Relaxed structures from a DFT study of Ni(acac) adsorbed on Al-terminated Ni2Al3(10-11)

They can include metastable forms and reference structures, such as a clean host or a free molecule. Learned potentials proposed many of the starting structures, and made any amorphous part.

A slab (Al60C5H7Ni31O2), relaxed in rev-vdW-DF2 with the first 50 atoms held:
105
Lattice="11.7163 0 0 -5.5533 10.3166 0 0 0 27.5" pbc="T T F"
Al 5.361 1.13 6
Al 1.908 3.193 6
Al -1.546 5.256 6
Al 6.716 7.32 6
Al 3.262 9.383 6
Al 2.685 0.572 6.108
Al 8.154 1.882 6.054
Al -0.769 2.635 6.108
Al 4.7 3.946 6.054
Al 7.493 4.698 6.108
Al 1.246 6.009 6.054
Al 4.039 6.762 6.108
Al -2.208 8.072 6.054
Al 0.585 8.825 6.108
Al 6.055 10.136 6.054
Ni 9.837 0.777 7.418
Ni 6.383 2.841 7.418
Ni 2.929 4.904 7.418
Ni -0.524 6.967 7.418
Ni -3.978 9.031 7.418
Ni 7.162 0.221 7.528
Ni 3.708 2.284 7.528
Ni 0.254 4.348 7.528
Ni -3.2 6.411 7.528
Ni 5.063 8.474 7.528
Al 2.598 0.427 8.839
Al -0.856 2.49 8.839
Al 7.407 4.553 8.839
Al 3.953 6.617 8.839
Al 0.499 8.68 8.839
Al 5.391 1.179 8.892
Al 8.184 1.932 8.946
Al 1.937 3.243 8.892
Al 4.73 3.995 8.946
Al -1.517 5.306 8.892
Al 1.276 6.059 8.946
Al 6.746 7.369 8.892
Al -2.178 8.122 8.946
Al 3.292 9.433 8.892
Al 6.085 10.185 8.946
Ni 7.074 0.074 10.257
Ni 3.62 2.138 10.257
Ni 0.166 4.201 10.257
Ni -3.287 6.264 10.257
Ni 4.975 8.328 10.257
Ni 0.945 1.582 10.366
Ni 9.207 3.645 10.366
Ni 5.753 5.708 10.366
Ni 2.299 7.771 10.366
Ni -1.155 9.835 10.366
Al 8.085 1.807 11.648
Al -2.246 7.982 11.636
Al 5.986 10.038 11.614
Al 2.611 0.442 11.694
Al -0.846 2.53 11.717
Al 4.654 3.839 11.682
Al 7.423 4.555 11.698
Al 1.197 5.914 11.654
Al 3.951 6.617 11.685
Al 0.509 8.707 11.709
Al 5.404 1.213 11.836
Al 1.968 3.283 11.762
Al -1.498 5.337 11.812
Al 6.768 7.399 11.752
Al 3.31 9.479 11.755
Ni 0.804 1.375 13.103
Ni 5.694 5.575 13.126
Ni 9.139 3.467 13.172
Ni 2.191 7.625 13.159
Ni -3.954 9.035 13.222
Ni -1.273 9.676 13.236
Ni 9.857 0.866 13.253
Ni 6.397 2.956 13.306
Ni 3.024 4.954 13.271
Ni -0.444 7.043 13.252
Al 2.557 0.426 14.405
Al 8.004 1.703 14.441
Al 7.617 4.779 14.439
Al 4.091 6.883 14.404
Al -2.354 7.717 14.396
Al 5.861 9.841 14.373
Al -0.727 2.59 14.543
Al 1.942 3.11 14.451
Al 1.212 5.841 14.468
Al 6.708 7.28 14.489
Al 0.587 8.883 14.485
Al 3.192 9.414 14.457
Al 5.365 1.169 14.638
Al 4.718 4.022 14.627
Al -1.387 5.146 14.576
O 2.795 1.793 15.547
Ni 0.441 4.173 15.927
C 4.125 1.869 16.222
C 4.327 3.326 16.611
O 2.039 3.977 17.029
H 5.307 3.493 17.082
H -1.679 10.227 17.147
C 3.295 4.159 17.182
C 4.056 0.959 17.441
H 3.269 6.289 17.404
C 3.699 5.411 17.918
H 5.015 0.985 17.981
H 4.787 5.535 17.993
H 3.252 1.277 18.128
H 3.261 5.389 18.928

A slab (Al60C5H7Ni31O2), relaxed in rev-vdW-DF2 with the first 50 atoms held:
105
Lattice="11.7163 0 0 -5.5533 10.3166 0 0 0 27.5" pbc="T T F"
Al 5.361 1.13 6
Al 1.908 3.193 6
Al -1.546 5.256 6
Al 6.716 7.32 6
Al 3.262 9.383 6
Al 2.685 0.572 6.108
Al 8.154 1.882 6.054
Al -0.769 2.635 6.108
Al 4.7 3.946 6.054
Al 7.493 4.698 6.108
Al 1.246 6.009 6.054
Al 4.039 6.762 6.108
Al -2.208 8.072 6.054
Al 0.585 8.825 6.108
Al 6.055 10.136 6.054
Ni 9.837 0.777 7.418
Ni 6.383 2.841 7.418
Ni 2.929 4.904 7.418
Ni -0.524 6.967 7.418
Ni -3.978 9.031 7.418
Ni 7.162 0.221 7.528
Ni 3.708 2.284 7.528
Ni 0.254 4.348 7.528
Ni -3.2 6.411 7.528
Ni 5.063 8.474 7.528
Al 2.598 0.427 8.839
Al -0.856 2.49 8.839
Al 7.407 4.553 8.839
Al 3.953 6.617 8.839
Al 0.499 8.68 8.839
Al 5.391 1.179 8.892
Al 8.184 1.932 8.946
Al 1.937 3.243 8.892
Al 4.73 3.995 8.946
Al -1.517 5.306 8.892
Al 1.276 6.059 8.946
Al 6.746 7.369 8.892
Al -2.178 8.122 8.946
Al 3.292 9.433 8.892
Al 6.085 10.185 8.946
Ni 7.074 0.074 10.257
Ni 3.62 2.138 10.257
Ni 0.166 4.201 10.257
Ni -3.287 6.264 10.257
Ni 4.975 8.328 10.257
Ni 0.945 1.582 10.366
Ni 9.207 3.645 10.366
Ni 5.753 5.708 10.366
Ni 2.299 7.771 10.366
Ni -1.155 9.835 10.366
Al 8.099 1.812 11.634
Al 1.203 5.927 11.627
Al -2.269 7.988 11.646
Al 6.015 10.053 11.636
Al 5.428 1.226 11.746
Al -0.844 2.505 11.696
Al 4.623 3.837 11.7
Al 7.431 4.565 11.709
Al 3.957 6.63 11.698
Al 0.515 8.703 11.706
Al 2.629 0.482 11.769
Al 1.939 3.288 11.776
Al -1.481 5.344 11.761
Al 6.762 7.408 11.809
Al 3.312 9.483 11.765
Ni 5.683 5.544 13.093
Ni 9.867 0.894 13.24
Ni 0.839 1.382 13.194
Ni 9.124 3.461 13.195
Ni 2.996 4.985 13.224
Ni -0.457 7.04 13.238
Ni 2.167 7.591 13.208
Ni -1.266 9.646 13.16
Ni 6.368 2.971 13.263
Ni -3.93 9.105 13.303
Al 5.262 1.18 14.399
Al 7.943 1.658 14.378
Al -0.649 2.743 14.429
Al 1.084 5.655 14.372
Al 4.077 6.892 14.433
Al -2.328 7.815 14.431
Al 5.824 9.811 14.373
Al 2.099 3.09 14.463
Al 7.506 4.669 14.52
Al -1.589 5.263 14.452
Al 0.586 8.9 14.461
Al 3.197 9.419 14.456
Al 2.654 0.497 14.627
Al 6.759 7.261 14.603
Al 4.618 4.246 14.9
Ni 3.762 2.122 15.905
O 4.602 5.952 15.931
C 5.952 6.384 16.375
O 5.064 3.5 16.607
C 6.764 5.157 16.739
C 6.259 3.889 17.038
H 7.093 1.923 17.204
H 7.723 5.392 17.213
H 5.182 8.178 17.314
C 5.784 7.295 17.582
C 7.04 2.86 17.788
H 6.766 7.648 17.934
H 8.053 3.205 18.032
H 5.281 6.768 18.414
H 6.509 2.616 18.723

A slab (Al60C5H7Ni31O2), relaxed in rev-vdW-DF2 with the first 50 atoms held:
105
Lattice="11.7163 0 0 -5.5533 10.3166 0 0 0 27.5" pbc="T T F"
Al 5.361 1.13 6
Al 1.908 3.193 6
Al -1.546 5.256 6
Al 6.716 7.32 6
Al 3.262 9.383 6
Al 2.685 0.572 6.108
Al 8.154 1.882 6.054
Al -0.769 2.635 6.108
Al 4.7 3.946 6.054
Al 7.493 4.698 6.108
Al 1.246 6.009 6.054
Al 4.039 6.762 6.108
Al -2.208 8.072 6.054
Al 0.585 8.825 6.108
Al 6.055 10.136 6.054
Ni 9.837 0.777 7.418
Ni 6.383 2.841 7.418
Ni 2.929 4.904 7.418
Ni -0.524 6.967 7.418
Ni -3.978 9.031 7.418
Ni 7.162 0.221 7.528
Ni 3.708 2.284 7.528
Ni 0.254 4.348 7.528
Ni -3.2 6.411 7.528
Ni 5.063 8.474 7.528
Al 2.598 0.427 8.839
Al -0.856 2.49 8.839
Al 7.407 4.553 8.839
Al 3.953 6.617 8.839
Al 0.499 8.68 8.839
Al 5.391 1.179 8.892
Al 8.184 1.932 8.946
Al 1.937 3.243 8.892
Al 4.73 3.995 8.946
Al -1.517 5.306 8.892
Al 1.276 6.059 8.946
Al 6.746 7.369 8.892
Al -2.178 8.122 8.946
Al 3.292 9.433 8.892
Al 6.085 10.185 8.946
Ni 7.074 0.074 10.257
Ni 3.62 2.138 10.257
Ni 0.166 4.201 10.257
Ni -3.287 6.264 10.257
Ni 4.975 8.328 10.257
Ni 0.945 1.582 10.366
Ni 9.207 3.645 10.366
Ni 5.753 5.708 10.366
Ni 2.299 7.771 10.366
Ni -1.155 9.835 10.366
Al 8.104 1.805 11.634
Al 4.641 3.869 11.647
Al 1.208 5.929 11.635
Al 5.426 1.23 11.724
Al -0.84 2.499 11.68
Al 7.428 4.609 11.731
Al -1.479 5.355 11.742
Al -2.301 7.986 11.702
Al 0.54 8.7 11.717
Al 3.34 9.495 11.725
Al 5.998 10.043 11.704
Al 2.604 0.461 11.755
Al 1.945 3.279 11.774
Al 3.978 6.665 11.766
Al 6.757 7.426 11.758
Ni 9.104 3.506 13.112
Ni -1.205 9.687 13.068
Ni 9.896 0.92 13.231
Ni 0.825 1.389 13.246
Ni 6.438 2.902 13.217
Ni 5.648 5.527 13.222
Ni -0.504 7.056 13.247
Ni 2.192 7.543 13.246
Ni -3.988 9.118 13.218
Ni 2.965 4.941 13.282
Al 5.414 1.065 14.401
Al -0.713 2.847 14.393
Al 4.587 3.662 14.446
Al -1.77 5.378 14.42
Al 0.977 5.616 14.374
Al 3.071 9.481 14.353
Al 8.083 1.752 14.454
Al 1.981 3.068 14.482
Al 6.923 7.175 14.451
Al 0.552 8.798 14.517
Al 2.738 0.446 14.617
Al 7.458 4.597 14.56
Al 4.044 6.652 14.584
Al -2.16 8.065 14.648
Al 5.853 10.182 14.844
O 4.427 9.129 15.497
Ni -3.992 8.902 15.751
C 4.635 7.84 16.184
C 6.083 7.874 16.704
O -5.323 10.277 16.683
H 2.624 7.835 17.036
H 6.327 6.974 17.285
C 6.594 9.09 17.318
C 3.674 7.785 17.37
H 3.808 6.842 17.922
H 3.855 8.627 18.064
C -4.549 9.171 18.697
H -3.779 9.952 18.75
H -4.117 8.207 18.996
H 6.369 9.427 19.418

A slab (Al60C5H7Ni31O2), relaxed in rev-vdW-DF2 with the first 50 atoms held:
105
Lattice="11.7163 0 0 -5.5533 10.3166 0 0 0 27.5" pbc="T T F"
Al 5.361 1.13 6
Al 1.908 3.193 6
Al -1.546 5.256 6
Al 6.716 7.32 6
Al 3.262 9.383 6
Al 2.685 0.572 6.108
Al 8.154 1.882 6.054
Al -0.769 2.635 6.108
Al 4.7 3.946 6.054
Al 7.493 4.698 6.108
Al 1.246 6.009 6.054
Al 4.039 6.762 6.108
Al -2.208 8.072 6.054
Al 0.585 8.825 6.108
Al 6.055 10.136 6.054
Ni 9.837 0.777 7.418
Ni 6.383 2.841 7.418
Ni 2.929 4.904 7.418
Ni -0.524 6.967 7.418
Ni -3.978 9.031 7.418
Ni 7.162 0.221 7.528
Ni 3.708 2.284 7.528
Ni 0.254 4.348 7.528
Ni -3.2 6.411 7.528
Ni 5.063 8.474 7.528
Al 2.598 0.427 8.839
Al -0.856 2.49 8.839
Al 7.407 4.553 8.839
Al 3.953 6.617 8.839
Al 0.499 8.68 8.839
Al 5.391 1.179 8.892
Al 8.184 1.932 8.946
Al 1.937 3.243 8.892
Al 4.73 3.995 8.946
Al -1.517 5.306 8.892
Al 1.276 6.059 8.946
Al 6.746 7.369 8.892
Al -2.178 8.122 8.946
Al 3.292 9.433 8.892
Al 6.085 10.185 8.946
Ni 7.074 0.074 10.257
Ni 3.62 2.138 10.257
Ni 0.166 4.201 10.257
Ni -3.287 6.264 10.257
Ni 4.975 8.328 10.257
Ni 0.945 1.582 10.366
Ni 9.207 3.645 10.366
Ni 5.753 5.708 10.366
Ni 2.299 7.771 10.366
Ni -1.155 9.835 10.366
Al 8.113 1.806 11.64
Al 1.202 5.927 11.641
Al -2.268 8.002 11.616
Al 2.62 0.458 11.717
Al 4.649 3.846 11.685
Al 7.424 4.567 11.71
Al -1.502 5.365 11.75
Al 3.975 6.648 11.726
Al 6.769 7.399 11.744
Al 0.512 8.701 11.686
Al 5.985 10.038 11.665
Al 5.424 1.208 11.816
Al -0.834 2.538 11.755
Al 1.964 3.29 11.759
Al 3.308 9.482 11.759
Ni 0.85 1.404 13.132
Ni 6.437 2.946 13.249
Ni 9.113 3.443 13.236
Ni 5.646 5.519 13.216
Ni -0.462 7.08 13.217
Ni 2.191 7.616 13.181
Ni -3.968 9.084 13.216
Ni -1.269 9.641 13.178
Ni 9.886 0.844 13.269
Ni 2.981 4.99 13.251
Al -2.408 7.723 14.346
Al 7.945 1.573 14.394
Al 7.58 4.807 14.449
Al -1.442 5.191 14.421
Al 1.115 5.797 14.415
Al 6.615 7.358 14.428
Al 0.639 8.961 14.426
Al 3.339 9.329 14.448
Al 2.648 0.441 14.514
Al 1.899 3.186 14.463
Al 4.018 6.754 14.515
Al 5.259 1.185 14.572
Al -0.765 2.554 14.618
Al 4.578 3.757 14.566
Al 5.986 10.022 14.573
Ni 3.494 2.132 15.899
O 1.56 2.982 16.249
O 2.501 0.238 16.357
C 0.242 2.414 16.486
C 1.272 0.052 16.892
C 0.244 0.973 16.851
H -4.029 8.235 17.076
H -0.488 4.293 17.282
H 11.05 0.653 17.372
C -0.423 3.238 17.587
C -4.395 9.09 17.669
H -1.443 2.877 17.799
H 6.293 8.89 17.996
H 0.169 3.187 18.519
H -3.744 9.163 18.557

A slab (Al60C5H7Ni31O2), relaxed in rev-vdW-DF2 with the first 50 atoms held:
105
Lattice="11.7163 0 0 -5.5533 10.3166 0 0 0 27.5" pbc="T T F"
Al 5.361 1.13 6
Al 1.908 3.193 6
Al -1.546 5.256 6
Al 6.716 7.32 6
Al 3.262 9.383 6
Al 2.685 0.572 6.108
Al 8.154 1.882 6.054
Al -0.769 2.635 6.108
Al 4.7 3.946 6.054
Al 7.493 4.698 6.108
Al 1.246 6.009 6.054
Al 4.039 6.762 6.108
Al -2.208 8.072 6.054
Al 0.585 8.825 6.108
Al 6.055 10.136 6.054
Ni 9.837 0.777 7.418
Ni 6.383 2.841 7.418
Ni 2.929 4.904 7.418
Ni -0.524 6.967 7.418
Ni -3.978 9.031 7.418
Ni 7.162 0.221 7.528
Ni 3.708 2.284 7.528
Ni 0.254 4.348 7.528
Ni -3.2 6.411 7.528
Ni 5.063 8.474 7.528
Al 2.598 0.427 8.839
Al -0.856 2.49 8.839
Al 7.407 4.553 8.839
Al 3.953 6.617 8.839
Al 0.499 8.68 8.839
Al 5.391 1.179 8.892
Al 8.184 1.932 8.946
Al 1.937 3.243 8.892
Al 4.73 3.995 8.946
Al -1.517 5.306 8.892
Al 1.276 6.059 8.946
Al 6.746 7.369 8.892
Al -2.178 8.122 8.946
Al 3.292 9.433 8.892
Al 6.085 10.185 8.946
Ni 7.074 0.074 10.257
Ni 3.62 2.138 10.257
Ni 0.166 4.201 10.257
Ni -3.287 6.264 10.257
Ni 4.975 8.328 10.257
Ni 0.945 1.582 10.366
Ni 9.207 3.645 10.366
Ni 5.753 5.708 10.366
Ni 2.299 7.771 10.366
Ni -1.155 9.835 10.366
Al 1.191 5.915 11.643
Al 5.998 10.039 11.646
Al 2.617 0.441 11.7
Al 8.096 1.815 11.658
Al -0.859 2.514 11.697
Al 1.956 3.286 11.744
Al 4.652 3.825 11.675
Al 3.961 6.636 11.703
Al 6.788 7.421 11.73
Al -2.253 7.974 11.704
Al 0.501 8.681 11.697
Al 3.313 9.479 11.747
Al 5.426 1.212 11.793
Al 7.439 4.618 11.756
Al -1.485 5.351 11.787
Ni 0.845 1.417 13.091
Ni 5.62 5.54 13.12
Ni 2.208 7.585 13.138
Ni 9.888 0.841 13.239
Ni 6.447 2.936 13.192
Ni 9.087 3.522 13.242
Ni 2.985 4.94 13.241
Ni -1.23 9.69 13.21
Ni -0.474 7.047 13.297
Ni -3.914 9.121 13.258
Al -0.719 2.629 14.432
Al 1.912 3.162 14.435
Al 1.162 5.797 14.434
Al 6.511 7.436 14.354
Al 0.693 8.903 14.445
Al 3.367 9.289 14.437
Al 2.659 0.624 14.48
Al 5.289 1.129 14.547
Al 8.018 1.574 14.452
Al -1.405 5.162 14.532
Al 3.999 6.701 14.506
Al 5.992 10.029 14.477
Al 4.624 3.807 14.583
Al -2.228 8.002 14.602
Al 7.402 4.717 14.653
O 7.521 6.411 15.469
Ni 6.435 2.736 15.77
C -2.995 6.907 16.187
O 7.782 4.073 16.472
C -2.184 5.676 16.568
C 8.932 4.458 16.972
H -1.262 5.92 17.11
H -4.077 8.539 17.137
H 9.655 2.489 17.376
C -3.468 7.663 17.42
C 9.613 3.477 17.869
H -2.602 8.028 17.992
H -1.091 3.797 18.144
H 7.64 7.013 18.075
H 9.012 3.35 18.785

A slab (Al60C5H7Ni31O2), relaxed in rev-vdW-DF2 with the first 50 atoms held:
105
Lattice="11.7163 0 0 -5.5533 10.3166 0 0 0 27.5" pbc="T T F"
Al 5.361 1.13 6
Al 1.908 3.193 6
Al -1.546 5.256 6
Al 6.716 7.32 6
Al 3.262 9.383 6
Al 2.685 0.572 6.108
Al 8.154 1.882 6.054
Al -0.769 2.635 6.108
Al 4.7 3.946 6.054
Al 7.493 4.698 6.108
Al 1.246 6.009 6.054
Al 4.039 6.762 6.108
Al -2.208 8.072 6.054
Al 0.585 8.825 6.108
Al 6.055 10.136 6.054
Ni 9.837 0.777 7.418
Ni 6.383 2.841 7.418
Ni 2.929 4.904 7.418
Ni -0.524 6.967 7.418
Ni -3.978 9.031 7.418
Ni 7.162 0.221 7.528
Ni 3.708 2.284 7.528
Ni 0.254 4.348 7.528
Ni -3.2 6.411 7.528
Ni 5.063 8.474 7.528
Al 2.598 0.427 8.839
Al -0.856 2.49 8.839
Al 7.407 4.553 8.839
Al 3.953 6.617 8.839
Al 0.499 8.68 8.839
Al 5.391 1.179 8.892
Al 8.184 1.932 8.946
Al 1.937 3.243 8.892
Al 4.73 3.995 8.946
Al -1.517 5.306 8.892
Al 1.276 6.059 8.946
Al 6.746 7.369 8.892
Al -2.178 8.122 8.946
Al 3.292 9.433 8.892
Al 6.085 10.185 8.946
Ni 7.074 0.074 10.257
Ni 3.62 2.138 10.257
Ni 0.166 4.201 10.257
Ni -3.287 6.264 10.257
Ni 4.975 8.328 10.257
Ni 0.945 1.582 10.366
Ni 9.207 3.645 10.366
Ni 5.753 5.708 10.366
Ni 2.299 7.771 10.366
Ni -1.155 9.835 10.366
Al 4.655 3.868 11.635
Al -2.261 8.001 11.649
Al 2.603 0.424 11.692
Al 8.107 1.783 11.659
Al 7.402 4.543 11.677
Al 1.196 5.914 11.675
Al 0.502 8.7 11.712
Al 5.982 10.045 11.679
Al 5.41 1.224 11.778
Al -0.815 2.563 11.764
Al 1.987 3.282 11.754
Al -1.507 5.368 11.754
Al 3.993 6.667 11.764
Al 6.775 7.399 11.81
Al 3.314 9.484 11.752
Ni 0.844 1.436 13.123
Ni 9.116 3.473 13.13
Ni 2.216 7.625 13.142
Ni 9.88 0.887 13.16
Ni 5.64 5.505 13.183
Ni -1.257 9.64 13.228
Ni 6.454 2.929 13.285
Ni 2.959 4.987 13.283
Ni -0.473 7.037 13.286
Ni -3.918 9.139 13.3
Al 2.767 0.78 14.388
Al 1.6 3.293 14.414
Al 4.457 3.574 14.377
Al 7.627 4.873 14.359
Al -1.322 5.037 14.408
Al -2.444 7.658 14.389
Al 3.343 9.383 14.448
Al 5.449 1.08 14.473
Al 8.086 1.721 14.535
Al 1.205 5.951 14.541
Al 6.577 7.37 14.536
Al 0.661 8.869 14.469
Al 4.024 6.731 14.612
Al 6 10.099 14.556
Al -0.998 2.308 14.974
Ni 4.955 8.495 15.952
O -0.288 0.892 16.104
O 9.076 2.283 16.074
C 5.126 10.266 16.908
C 8.839 1.617 17.275
H 6.143 8.266 17.287
H 6.791 2.232 17.456
C 9.548 0.523 17.627
C 6.029 9.348 17.704
H -4.65 9.715 17.706
C 7.719 2.213 18.057
H 7.947 3.259 18.323
H 9.253 0.019 18.551
H 5.67 9.201 18.731
H 7.528 1.645 18.977

A slab (Al60C5H7Ni31O2), relaxed in rev-vdW-DF2 with the first 50 atoms held:
105
Lattice="11.7163 0 0 -5.5533 10.3166 0 0 0 27.5" pbc="T T F"
Al 5.361 1.13 6
Al 1.908 3.193 6
Al -1.546 5.256 6
Al 6.716 7.32 6
Al 3.262 9.383 6
Al 2.685 0.572 6.108
Al 8.154 1.882 6.054
Al -0.769 2.635 6.108
Al 4.7 3.946 6.054
Al 7.493 4.698 6.108
Al 1.246 6.009 6.054
Al 4.039 6.762 6.108
Al -2.208 8.072 6.054
Al 0.585 8.825 6.108
Al 6.055 10.136 6.054
Ni 9.837 0.777 7.418
Ni 6.383 2.841 7.418
Ni 2.929 4.904 7.418
Ni -0.524 6.967 7.418
Ni -3.978 9.031 7.418
Ni 7.162 0.221 7.528
Ni 3.708 2.284 7.528
Ni 0.254 4.348 7.528
Ni -3.2 6.411 7.528
Ni 5.063 8.474 7.528
Al 2.598 0.427 8.839
Al -0.856 2.49 8.839
Al 7.407 4.553 8.839
Al 3.953 6.617 8.839
Al 0.499 8.68 8.839
Al 5.391 1.179 8.892
Al 8.184 1.932 8.946
Al 1.937 3.243 8.892
Al 4.73 3.995 8.946
Al -1.517 5.306 8.892
Al 1.276 6.059 8.946
Al 6.746 7.369 8.892
Al -2.178 8.122 8.946
Al 3.292 9.433 8.892
Al 6.085 10.185 8.946
Ni 7.074 0.074 10.257
Ni 3.62 2.138 10.257
Ni 0.166 4.201 10.257
Ni -3.287 6.264 10.257
Ni 4.975 8.328 10.257
Ni 0.945 1.582 10.366
Ni 9.207 3.645 10.366
Ni 5.753 5.708 10.366
Ni 2.299 7.771 10.366
Ni -1.155 9.835 10.366
Al 8.091 1.791 11.645
Al 4.657 3.872 11.61
Al 5.989 10.07 11.633
Al 2.59 0.437 11.709
Al 7.434 4.618 11.743
Al -1.474 5.375 11.722
Al 1.204 5.924 11.651
Al 3.968 6.614 11.699
Al -2.262 7.994 11.66
Al 5.391 1.21 11.784
Al -0.81 2.532 11.753
Al 1.982 3.276 11.759
Al 6.751 7.419 11.782
Al 0.531 8.735 11.754
Al 3.309 9.456 11.81
Ni 6.395 2.938 13.11
Ni 9.141 3.499 13.102
Ni 9.862 0.865 13.223
Ni 2.204 7.593 13.168
Ni -1.256 9.662 13.193
Ni 0.798 1.378 13.268
Ni 2.971 4.987 13.258
Ni 5.652 5.485 13.274
Ni -0.457 7.068 13.267
Ni -3.927 9.098 13.283
Al 4.478 3.566 14.335
Al 2.757 0.692 14.434
Al 1.758 3.233 14.441
Al -1.539 5.22 14.378
Al 4.117 6.902 14.411
Al 5.814 9.749 14.356
Al 5.431 1.096 14.532
Al 8.03 1.864 14.456
Al 1.124 5.818 14.467
Al 6.827 7.185 14.482
Al -2.304 7.859 14.473
Al 0.617 8.849 14.594
Al 3.165 9.442 14.573
Al -0.884 2.504 14.713
Al 7.482 4.506 14.657
O 7.85 3.157 15.928
Ni 7.176 0.336 15.958
O 10.366 2.03 16.396
C 7.307 2.203 16.836
H 5.36 3.118 17.063
C 9.69 1.259 17.216
H 5.514 9.931 17.284
C 8.304 1.339 17.451
C 6.197 2.76 17.685
C 10.531 0.282 17.985
H 7.955 0.759 18.313
H 6.571 3.617 18.279
H 5.803 2 18.374
H -0.415 0.829 18.552
H 4.384 9.979 18.668
